Q: What does DFT-PBEsol give for rhombohedral CSi$_{13}$ (#160)?
A: The volume is 18.7 Å^3/atom.

Task: estimate the DFT-r2SCAN result for hexagonal Au$_5$Ag (#187).
Answer: bulk resistivity × MFP, c direction 12.08 10⁻¹⁶ Ω m²